Calculated properties

LiPt2Sn3 in P63/mmc, no. 194 | DFT-r2SCAN | enthalpy of formation -0.47 eV per atom